DFT results

Sr2GeAsSb in P-1, (010) surface, 14.0 Å film; r²SCAN; density of states within about 0.2 eV of the Fermi level 0.091 states/eV per atom
Al2CuAu6 in Fmmm, (010)-oriented surface, slab thickness = 11.2 Å; HSEsol; density of states within about 0.2 eV of the Fermi level 0.245 states/eV per atom
InIr2Hf in I4/mmm, (100)-oriented surface, slab thickness = 4.3 Å; r²SCAN (remark: doubtful); density of states within about 0.2 eV of the Fermi level 0.675 states/eV per atom
CoPt2Ni in R-3m, (11-20) surface, 4.0 Å film; HISS; density of states within about 0.2 eV of the Fermi level 0.238 states/eV per atom; spin polarisation near the Fermi level 15.52 %; largest spin moment on one atom 2.524 μB
MoW2Nb2 in Fmm2, (110)-oriented surface, slab thickness = 5.2 Å; r²SCAN; density of states within about 0.2 eV of the Fermi level 1.048 states/eV per atom
SrNi2Si2 in I4/mmm, (101) surface, 3.7 Å film; HSE06 (remark: doubtful); density of states within about 0.2 eV of the Fermi level 0.473 states/eV per atom
InAg2Mg2, thin film exposing the (100) face, about 8 Å thick, orientation given in the ordered crystal's axes, with mercury in place of the outermost silver; HISS (remark: doubtful); density of states within about 0.2 eV of the Fermi level 0.305 states/eV per atom
Ni2Fe in I4/mmm; LDA; density of states within about 0.2 eV of the Fermi level 0.974 states/eV per atom; mean Fermi velocity 3.160 10⁵ m/s; spin polarisation near the Fermi level -39.23 %; largest spin moment on one atom 2.371 μB
CrMn2C in Cmcm, (110) surface, 7.6 Å film; PBEsol (remark: doubtful); density of states within about 0.2 eV of the Fermi level 0.950 states/eV per atom; spin polarisation near the Fermi level -2.23 %; largest spin moment on one atom 3.158 μB
InAg2Se2S in Cc, (010)-oriented surface, slab thickness = 18.7 Å; r²SCAN; density of states within about 0.2 eV of the Fermi level 0.630 states/eV per atom
Ni2ZrLaGe2 in P-3m1; PBEsol; density of states within about 0.2 eV of the Fermi level 0.593 states/eV per atom; shear modulus (Hill average) 61.56 GPa; Young's modulus (Hill average) 157.5 GPa; elastic constant C11 228.0 GPa; elastic constant C12 81.12 GPa; elastic constant C13 77.23 GPa
GaCuPd in I4mm; LDA; density of states within about 0.2 eV of the Fermi level 0.351 states/eV per atom; mean Fermi velocity 8.911 10⁵ m/s
CaLa, (110) film, about 10 Å thick ({100} on the underlying cubic axes), with Sr for the outermost Ca; PBEsol; density of states within about 0.2 eV of the Fermi level 1.613 states/eV per atom
Cu2Ni5Ti in I4/mmm, (100)-oriented surface, slab thickness = 9.0 Å; LDA; density of states within about 0.2 eV of the Fermi level 0.809 states/eV per atom
BaCaZn in P4/mmm, (110) surface, 10.9 Å film; PBEsol; density of states within about 0.2 eV of the Fermi level 1.103 states/eV per atom
Sn3Pd2RhY2La in Amm2; HSE06; density of states within about 0.2 eV of the Fermi level 0.352 states/eV per atom